Calculated properties

CoCp2 adsorbed on bare Rh(111), coverage 1.01 per nm², intact by rev-vdW-DF2 (remark: the clean slab may have lower forms) → shortest bond from adsorbate C to surface Rh 2.25 Å